Computed values

According to r²SCAN, indium vanadate-V (+0.8% equibiaxial strain in (001)) has a directionally averaged hole effective mass (harmonic mean) of 1.270 m₀, a strain energy per atom of 1.052 meV/atom and an average in-plane stress (tensile positive) of 2.197 GPa.
At the GLLB-SC level, monoclinic ordered In0.1Ga0.1Al0.8As0.4P0.6 (No. 6) (+1.5% (001) biaxial strain, out-of-plane dimension fixed) shows a directionally averaged hole effective mass (harmonic mean) of 0.314 m₀.
At the r²SCAN level, triclinic GeSe3Tl2 (No. 2) (+1.5% equibiaxial strain in (001)) shows a directionally averaged hole effective mass (harmonic mean) of 0.735 m₀, a strain energy per atom of 0.870 meV/atom and an average in-plane stress (tensile positive) of 0.355 GPa.
According to AM05, Ga2Te5 (I4/m) (+2.25% shear strain between [001] and [100]) (remark: doubtful) has a directionally averaged hole effective mass (harmonic mean) of 0.309 m₀.